Within DFT-PBEsol, Ni (space group Fm-3m) (in tension along [211], other stresses relaxed) is found to have a Young's modulus E in the linear elastic regime of 298 GPa.

gallium(III) antimonide (space group No. 216) (in compression along [111], other stresses relaxed) was studied in DFT-r2SCAN, where its Young's modulus E in the linear elastic regime equals 102 GPa.

Within DFT-r2SCAN, GaN (space group F-43m) (in tension along [111], other stresses relaxed) is found to have a Young's modulus E in the linear elastic regime of 376 GPa.

elemental ruthenium (space group No. 194) (in tension along [2-1-13], other stresses relaxed) was studied in DFT-r2SCAN, where its Young's modulus E in the linear elastic regime equals 530 GPa.